Calculated properties

crystal & symmetry & case & theory & result & experimental value \\
\hline
Ni2InSb & Immm & at 8 GPa & PET-OMat-S (machine-learned potential) & wavenumber of the lowest-lying optical phonon at the Brillouin zone centre (negative if imaginary) 92.29 cm^-1 & - \\
tetragonal perovskite lead titanium oxide & - & uniaxial [110] strain of -1.6% & PBEsol & wavenumber of the lowest-lying optical phonon at the Brillouin zone centre (negative if imaginary) 96.10 cm^-1 & - \\
TaTiSi2 & Cmmm & -3% biaxial strain in the (001) plane, other dimensions held & PBEsol & wavenumber of the lowest-lying optical phonon at the Brillouin zone centre (negative if imaginary) 51.38 cm^-1 & - \\
Ni3 Ru1 Si4 & Pm, no. 6 & - & SevenNet-0 (machine-learned potential) & wavenumber of the lowest-lying optical phonon at the Brillouin zone centre (negative if imaginary) 110.8 cm^-1 & - \\
Cu2 In3 Sn1 & Amm2, no. 38 & - & PET-OMat-S (machine-learned potential) & wavenumber of the lowest-lying optical phonon at the Brillouin zone centre (negative if imaginary) 25.29 cm^-1 & - \\
Al1 Ga1 Se3 & R32, no. 155 & - & MACE-MPA-0 (machine-learned potential) & wavenumber of the lowest-lying optical phonon at the Brillouin zone centre (negative if imaginary) 43.64 cm^-1 & - \\
GeSi5N8 & I-4 & +3% biaxial strain in the (100) plane & PBEsol & wavenumber of the lowest-lying optical phonon at the Brillouin zone centre (negative if imaginary) 216.4 cm^-1; ⟨ε$_∞$⟩ 5.021; n$_{avg}$ (long-wavelength limit, mean over directions) 2.241 & - \\
chalcopyrite copper aluminum selenide & - & biaxially strained by +3% in the (001) plane, cell otherwise fixed & PBEsol & wavenumber of the lowest-lying optical phonon at the Brillouin zone centre (negative if imaginary) 62.42 cm^-1 & - \\
C1 Ge1 Sn2 & P$\bar{4}$m2, no. 115 & at 2 GPa & r2SCAN & wavenumber of the lowest-lying optical phonon at the Brillouin zone centre (negative if imaginary) 75.50 cm^-1 & - \\
Al1 Bi1 O6 Pb2 & P4/mmm, no. 123 & - & MACE-MPA-0 (machine-learned potential) & wavenumber of the lowest-lying optical phonon at the Brillouin zone centre (negative if imaginary) -124.4 cm^-1 & - \\
H3 Mg3 Sb1 & Pm$\bar{3}$m, no. 221 & - & PET-OMat-S (machine-learned potential) & wavenumber of the lowest-lying optical phonon at the Brillouin zone centre (negative if imaginary) -444.3 cm^-1 & - \\
Nb6SiAs & Pm-3 & - & MACE-MPA-0 (machine-learned potential) & wavenumber of the lowest-lying optical phonon at the Brillouin zone centre (negative if imaginary) 119.7 cm^-1 & - \\
hexagonal cadmium(II) selenide & - & - & PBE & wavenumber of the lowest-lying optical phonon at the Brillouin zone centre (negative if imaginary) 30.14 cm^-1 & - \\
C3 Ge1 Ta4 & P$\bar{4}$3m, no. 215 & - & WC & wavenumber of the lowest-lying optical phonon at the Brillouin zone centre (negative if imaginary) 94.49 cm^-1 & - \\
Y6GaAlN8 & P3m1 & - & MACE-MPA-0 (machine-learned potential) & wavenumber of the lowest-lying optical phonon at the Brillouin zone centre (negative if imaginary) 39.74 cm^-1 & - \\
w-BN & P63mc & +1% biaxial strain in the (0001) plane & LDA & wavenumber of the lowest-lying optical phonon at the Brillouin zone centre (negative if imaginary) 474.8 cm^-1; ⟨ε$_∞$⟩ 4.590 & unstrained BN (phase not stated): electronic permittivity = 4.5 (optical dielectric constant) \\
Ge1 Si5 & P3m1, no. 156 & biaxially strained by +2.25% in the (0001) plane, cell otherwise fixed & PET-OMat-S (machine-learned potential) & wavenumber of the lowest-lying optical phonon at the Brillouin zone centre (negative if imaginary) 90.20 cm^-1 & - \\
KLaHf2O6 & I-42m & +1.5% uniaxial strain along [001] & MACE-MPA-0+D3(BJ) (machine-learned potential) & wavenumber of the lowest-lying optical phonon at the Brillouin zone centre (negative if imaginary) -83.53 cm^-1 & - \\
InGaO3 & R3c & +1.6% uniaxial strain along [11-20], other dimensions held & SevenNet-l3i5 (machine-learned potential) & wavenumber of the lowest-lying optical phonon at the Brillouin zone centre (negative if imaginary) 125.0 cm^-1 & - \\
B2PN & - & sheet, -3% biaxial strain in its plane & r2SCAN & wavenumber of the lowest-lying optical phonon at the Brillouin zone centre (negative if imaginary) -107.8 cm^-1 & - \\
La2LuAlO6 & Cm & - & SevenNet-l3i5 (machine-learned potential) & wavenumber of the lowest-lying optical phonon at the Brillouin zone centre (negative if imaginary) -113.6 cm^-1 & - \\
titanium monosilicide & Cmmm, no. 65 & biaxial ε$_∥$ = +4.5%, (001) plane & LDA & wavenumber of the lowest-lying optical phonon at the Brillouin zone centre (negative if imaginary) 123.9 cm^-1 & - \\
Cd2PI & R3m & +0.75% biaxial strain in the (0001) plane & PBE+D3(BJ) & wavenumber of the lowest-lying optical phonon at the Brillouin zone centre (negative if imaginary) 36.71 cm^-1 & - \\
ThCN & C2/m & -2% biaxial strain in the (100) plane & PBEsol & wavenumber of the lowest-lying optical phonon at the Brillouin zone centre (negative if imaginary) 92.90 cm^-1; ⟨ε$_∞$⟩ 7.696; n$_{avg}$ (long-wavelength limit, mean over directions) 2.774 & - \\